Calculated properties

* monoclinic Ir1 Mg1 O4 (space group P2<sub>1</sub>/c, #14), neutral native oxygen interstitial, 24-site supercell, all Δμ = 0 relative to the elemental phases: OFR2 (remark: doubtful: it includes the strain energy of another functional's geometry) formation energy 1.52 eV
* monoclinic Ag2 Al2 S1 Te3 (space group C2, #5), antimony-for-sulfur substitution, on 1 of 6 sublattice sites: LAK net spin moment of the cell 1 μB, largest spin moment on one atom 0.231 μB
* monoclinic Ag2 Al1 Mn2 S6(010) surface (space group C2/m, #12), thickness t = 5.1 Å: PBEsol mean distance to the nearest neighbour 2.268 Å, distance between the film's outermost nuclei 3.580 Å, shortest distance between two atoms 2.227 Å
* trigonal Al2 Ni2 Zn1(0001) surface (space group P-3m1, #164), thickness t = 9.7 Å: LDA calculated band gap 0.00 eV
* tetragonal Ba4 N1 P7 Ti4 (space group I-42m, #121): HSE06 density of states within about 0.4 eV of the Fermi level 0.083 states/eV per atom
* Ba2TlNbO6 (space group C2/m), P substituting for O (4-fold site), 1 in 24: HSE12s calculated widest gap near the Fermi level 1.745 eV, calculated gap between filled and empty levels 1.745 eV, net spin moment of the cell 1 μB, largest spin moment on one atom 0.487 μB
* RhCo2Pt (space group I-4m2): PBEsol volume 12.6 Å³/atom
* rhombohedral Al1 Ca1 Pt1 Sr1(11-20) surface (space group R3m, #160), thickness t = 6.5 Å: HSE06 (remark: doubtful) density of states within about 0.2 eV of the Fermi level 0.673 states/eV per atom
* orthorhombic Pt1 Ta1(010) surface (space group Cmcm, #63), thickness t = 10.4 Å: r²SCAN mean distance to the nearest neighbour 2.721 Å, distance between the film's outermost nuclei 8.129 Å, shortest distance between two atoms 2.704 Å
* monoclinic Mo2 S2 Se1 Te5 W2 (space group Cm, #8): vdW-DF-C09 (remark: doubtful: it includes the strain energy of another functional's geometry) energy of mixing from WMoSSe3 and WMoSTe3 in the Pm structure 2.205 meV/atom
* cubic Hf1 Ir2 Mn1 (space group Fm-3m, #225): vdW-DF2 (remark: doubtful) density of states within about 0.4 eV of the Fermi level 0.501 states/eV per atom
* rhombohedral Al1 S2 Sn1(11-20) surface (space group R-3m, #166), thickness t = 6.9 Å: PBEsol work function 5.44 eV
* hexagonal Au2 Nb1(10-10) surface (space group P6/mmm, #191), thickness t = 12.0 Å: MACE-MPA-0 (machine-learned potential) surface energy 1.49 J/m2
* orthorhombic Al1 Pd4 Ti3 (space group Pmma, #51), neutral titanium on the aluminum site, cell size N<sub>atoms</sub> = 32: PBEsol density of states within about 0.4 eV of the Fermi level 1.036 states/eV per atom, spin polarisation near the Fermi level 1.73 %, net spin moment of the cell 1.363 μB, largest spin moment on one atom 0.299 μB
* rhombohedral InTe (indium monotelluride) (space group R-3m, #166): HSE06+D3 lattice constant a 4.330 Å, lattice constant c 27.06 Å, density 5.495 g/cm³, mean distance to the nearest neighbour 2.813 Å, mean spacing of the layers 9.021 Å [expt.: InTe (I4/mcm): density 6.29 g/cm³ (298 K)]
* triclinic Ga2 Ra1 Se6 Si1 (space group P1, #1), neutral native selenium interstitial, 30-site supercell, all Δμ = 0 relative to the elemental phases: r²SCAN formation energy 1.67 eV
* orthorhombic NpI<sub>3</sub> (neptunium triiodide) (space group Cmcm, #63), 2D sheet, 1 monolayer: HSE06+D3(BJ) electron affinity 3.71 eV
* tetragonal Cu1 Mg1 Zr4(101) surface (space group P4/mmm, #123), thickness t = 12.1 Å: PBEsol surface energy 1.85 J/m2
* trigonal Br2 Cl1 Cs3 (space group P-3m1, #164): r2SCAN+D3(BJ) calculated widest gap near the Fermi level 5.061 eV, calculated gap between filled and empty levels 5.061 eV
* tetragonal Ga1 Pd4 Sn1 Zn2 (space group P4/mmm, #123), neutral palladium vacancy, cell size N<sub>atoms</sub> = 32: r²SCAN mean outward shift of the defect site's first shell of neighbours -0.036 Å, largest shift of a host atom 0.139 Å
* 2H-copper aluminum oxide, boron-for-copper substitution, on 1 of 8 sublattice sites: r²SCAN lattice constant a 2.852 Å, lattice constant c 11.35 Å, mean distance from the doped site to its 2 nearest neighbours 1.706 Å, change in volume per atom 0.932 %
* tetragonal Hf4 Pd1 (space group I4/mmm, #139), molybdenum-for-hafnium substitution (13-fold site), on 1 of 20 sublattice sites: r²SCAN substitution energy 1.11 eV
* trigonal Al2 Gd1 Si2(11-20) surface (space group P-3m1, #164), thickness t = 6.3 Å: SevenNet-l3i5 (machine-learned potential) surface energy 1.04 J/m2
* monoclinic C6 Ti5 Zr1 (space group C2/m, #12): OFR2 density of states within about 0.4 eV of the Fermi level 0.156 states/eV per atom
* 1T-palladium ditelluride, cadmium-for-palladium substitution, doped with 5.56% cadmium: MS-B86bl density of states within about 0.4 eV of the Fermi level 0.485 states/eV per atom
* tetragonal Al2 Co1 Fe1 (space group I4<sub>1</sub>/amd, #141): LDA (remark: doubtful: the run may have ended in a false, metastable or unconverged electronic or spin state) density of states within about 0.4 eV of the Fermi level 0.929 states/eV per atom, largest spin moment on one atom 0.000 μB
* RbYTl2Cl6 (space group R3), neutral Y interstitial, 30-atom cell: HSE06 calculated widest gap near the Fermi level 3.100 eV, calculated gap between filled and empty levels 0.556 eV, net spin moment of the cell 1 μB, largest spin moment on one atom 0.202 μB
* tetragonal Cd1 F6 Fr2 K1 (space group I4/m, #87), sulfur-for-fluorine substitution (site 1 of 2), on 1 of 18 sublattice sites: r²SCAN substitution energy 4.17 eV
* orthorhombic C1 N1 Nb2(100) surface (space group Imm2, #44), thickness t = 7.4 Å: PBEsol work function 4.04 eV
* cubic Al8 Pt5 Ru3 (space group Pm-3m, #221): HSE06 (remark: doubtful: it includes the strain energy of another functional's geometry) formation energy -1.10 eV/atom
* tetragonal Mg1 Rh5 Y4 (space group P4/mmm, #123), neutral yttrium vacancy (14-fold site), 40-site supercell, all Δμ = 0 relative to the elemental phases: MS-PBEl (remark: doubtful: it includes the strain energy of another functional's geometry) formation energy 4.18 eV
* monoclinic Bi2 Ga1 Si1 Sn2 (space group Pm, #6): HSE12s calculated band gap 0.00 eV